formula	symmetry	case	functional	remark	result
NaSrCdBi	F-43m	-	LDA	-	mean atomic volume 28 Å3/atom
lithium silver gallium sulfide (LiAgGa2S4)	I-42m	under biaxial strain of -1.2% in the (001) plane	LDA	without LO-TO splitting	top zone-centre optical mode 456 cm^-1